Simulation summary

r²SCAN predicts that rhombohedral RbScTe₂ (space group R3̄m) has an atomic volume of 34.3 A^3/atom.
PET-OMat-S (machine-learned potential) gives monoclinic Ga₅AlN₂As₄ (space group Cm) an atomic volume of 19.0 A^3/atom.
GGA-PBEsol predicts that CrFe5Pd2 (space group I4/mmm) (remark: doubtful) has an atomic volume of 11.8 A^3/atom.
PET-MAD-S 1.6+D3(BJ) (machine-learned potential) predicts that Fr3YLu2S6 (space group C2/m) has an atomic volume of 28.7 A^3/atom.